DFT results

We ran r²SCAN+rVV10 on EuBi₃O₄Cl₃ (I4mm) and found that its plasma frequency ωp is 1.75 eV, its square root of the mean-square Fermi velocity is 2.15 ×10⁵ m/s, its ρ·λ is 72.0 ×10⁻¹⁶ Ω m², its lowest free-carrier plasma energy is 0.46 eV, its maximum plasma energy ħω_p is 2.11 eV and its product of bulk resistivity and mean free path (ρ0λ) along the optimal axis is 49.2 ×10⁻¹⁶ Ω m².
We ran r²SCAN+rVV10 on La3ScSb4 (P2/c) and found that its plasma frequency ωp is 1.34 eV, its square root of the mean-square Fermi velocity is 4.67 ×10⁵ m/s, its ρ·λ is 132 ×10⁻¹⁶ Ω m², its lowest free-carrier plasma energy is 1.30 eV, its maximum plasma energy ħω_p is 1.41 eV and its product of bulk resistivity and mean free path (ρ0λ) along the optimal axis is 120 ×10⁻¹⁶ Ω m².
When Cu2NiSn (Pmmn) is calculated with r2SCAN meta-GGA, the plasma frequency ωp is 6.22 eV, the square root of the mean-square Fermi velocity is 7.12 ×10⁵ m/s, the ρ·λ is 9.56 ×10⁻¹⁶ Ω m², the lowest free-carrier plasma energy is 5.59 eV, the maximum plasma energy ħω_p is 7.32 eV and the product of bulk resistivity and mean free path (ρ0λ) along the optimal axis is 7.09 ×10⁻¹⁶ Ω m².
We ran r2SCAN meta-GGA on PdPtGe₄ (Pnc2) and found that its plasma frequency ωp is 3.73 eV, its square root of the mean-square Fermi velocity is 6.18 ×10⁵ m/s, its ρ·λ is 23.3 ×10⁻¹⁶ Ω m², its lowest free-carrier plasma energy is 3.06 eV, its maximum plasma energy ħω_p is 4.19 eV and its product of bulk resistivity and mean free path (ρ0λ) along the optimal axis is 19.0 ×10⁻¹⁶ Ω m².
We ran r2SCAN meta-GGA on Cr8Fe (I4/mmm) and found that its plasma frequency ωp is 1.54 eV, its square root of the mean-square Fermi velocity is 2.63 ×10⁵ m/s, its ρ·λ is 76.4 ×10⁻¹⁶ Ω m², its lowest free-carrier plasma energy is 1.43 eV, its maximum plasma energy ħω_p is 1.73 eV and its product of bulk resistivity and mean free path (ρ0λ) along the optimal axis is 48.3 ×10⁻¹⁶ Ω m².
We ran r2SCAN meta-GGA on Ba₂MgIn₆ (P3̄m1) and found that its plasma frequency ωp is 3.49 eV, its square root of the mean-square Fermi velocity is 5.54 ×10⁵ m/s, its ρ·λ is 24.3 ×10⁻¹⁶ Ω m², its lowest free-carrier plasma energy is 2.57 eV, its maximum plasma energy ħω_p is 3.87 eV and its product of bulk resistivity and mean free path (ρ0λ) along the optimal axis is 20.5 ×10⁻¹⁶ Ω m².
We ran r2SCAN meta-GGA on HfZr₂Ir₂CuAl₃ (Amm2) and found that its plasma frequency ωp is 3.50 eV, its square root of the mean-square Fermi velocity is 5.51 ×10⁵ m/s, its ρ·λ is 25.5 ×10⁻¹⁶ Ω m², its lowest free-carrier plasma energy is 1.23 eV, its maximum plasma energy ħω_p is 5.79 eV and its product of bulk resistivity and mean free path (ρ0λ) along the optimal axis is 9.95 ×10⁻¹⁶ Ω m².
When Ti₆MnSb₂ (P6̄2m) is calculated with r2SCAN meta-GGA, the plasma frequency ωp is 1.91 eV, the square root of the mean-square Fermi velocity is 1.89 ×10⁵ m/s, the ρ·λ is 27.7 ×10⁻¹⁶ Ω m², the lowest free-carrier plasma energy is 0.99 eV, the maximum plasma energy ħω_p is 3.00 eV and the product of bulk resistivity and mean free path (ρ0λ) along the optimal axis is 11.7 ×10⁻¹⁶ Ω m².
When TiFe2Pd6 (Fmmm) is calculated with r2SCAN meta-GGA, the plasma frequency ωp is 4.10 eV, the square root of the mean-square Fermi velocity is 4.51 ×10⁵ m/s, the ρ·λ is 15.2 ×10⁻¹⁶ Ω m², the lowest free-carrier plasma energy is 3.83 eV, the maximum plasma energy ħω_p is 4.52 eV and the product of bulk resistivity and mean free path (ρ0λ) along the optimal axis is 12.9 ×10⁻¹⁶ Ω m².
When CaAu₂Al₄Si (P4/nmm) is calculated with r2SCAN meta-GGA, the plasma frequency ωp is 4.56 eV, the square root of the mean-square Fermi velocity is 8.42 ×10⁵ m/s, the ρ·λ is 21.1 ×10⁻¹⁶ Ω m², the lowest free-carrier plasma energy is 3.95 eV, the maximum plasma energy ħω_p is 4.84 eV and the product of bulk resistivity and mean free path (ρ0λ) along the optimal axis is 19.3 ×10⁻¹⁶ Ω m².
We ran r2SCAN meta-GGA on ThZn₄ (I4/mmm) and found that its plasma frequency ωp is 5.17 eV, its square root of the mean-square Fermi velocity is 6.72 ×10⁵ m/s, its ρ·λ is 12.8 ×10⁻¹⁶ Ω m², its lowest free-carrier plasma energy is 5.16 eV, its maximum plasma energy ħω_p is 5.20 eV and its product of bulk resistivity and mean free path (ρ0λ) along the optimal axis is 12.3 ×10⁻¹⁶ Ω m².
When Ti₄NbIn₃ (I4/mmm) is calculated with r2SCAN meta-GGA, the plasma frequency ωp is 1.96 eV, the square root of the mean-square Fermi velocity is 2.37 ×10⁵ m/s, the ρ·λ is 31.3 ×10⁻¹⁶ Ω m², the lowest free-carrier plasma energy is 1.48 eV, the maximum plasma energy ħω_p is 2.15 eV and the product of bulk resistivity and mean free path (ρ0λ) along the optimal axis is 26.1 ×10⁻¹⁶ Ω m².